Simulation summary

## FeVSbO<sub>6</sub> (P4<sub>2</sub>nm, no. 102)
r²SCAN+U results
remark: without LO-TO splitting
top zone-centre optical mode: 785 cm-1

## ZnNiO2 (R-3m)
r²SCAN+U results
V/N: 9.4 Å3/atom

## CaLa2Cu2O6 (I4/mmm)
r²SCAN+U results
magnetic moment: 0.00 μB per atom

## Ag<sub>2</sub>Au<sub>3</sub>Zn<sub>3</sub> (P4mm, no. 99), (104) facet
r²SCAN results
specific surface energy: 0.91 J/m2